Computed values

Crystal, Space group, System, Theory, Result, experiment
N₂ScY, C2, -, DFT-r2SCAN, mean atomic volume 13 A^3/atom, -
Cd₇S₅Se₂, C2/m, -, DFT-PBEsol, mean atomic volume 20 A^3/atom, -
SrAu2Zn2, P4/nmm, -, r2SCAN+SOC, formation energy from the elements -0.6 eV per atom, -
MoPd₂Ti₃, P3̄m1, at 8 GPa, DFT-PBEsol, electronic density of states near the Fermi level (within about 0.4 eV) 0.961 states/eV per atom, -
ZrCu4Ga, F-43m, -, DFT-r2SCAN, mean atomic volume 14 A^3/atom, -
Co₅Hf, F4̄3m, -, DFT-HSE06, electronic density of states near the Fermi level (within about 0.2 eV) 0.751 states/eV per atom; spin polarization P close to the Fermi level -42.65 %; max. atomic spin moment ms 1.940 Bohr magnetons, -
AlCl₆Rb₂Tl, P4/mmm, -, PET-OMat-S (machine-learned potential), mean atomic volume 33 A^3/atom, -
AuNb₃, Pm3̄n, -, DFT-r2SCAN, a-axis length 5.214 Å; crystal density 11.14 g/cm3; average nearest-neighbor distance ⟨dNN⟩ 2.684 Å; shortest Au–neighbor distance in the first coordination shell 2.915 Å; longest Au bond length in the first coordination shell 2.915 Å, a = 5.21 Å (A15)